Calculations on Th3P4-type Th3As4 with r²SCAN yield an E_form of -1.56 eV per atom.

With r2SCAN+rVV10, we obtain for the tetragonal Sr8As5Br(1 2 1) surface [I-4, #82] (remark: may be polar) an E_surf of 0.79 J m⁻².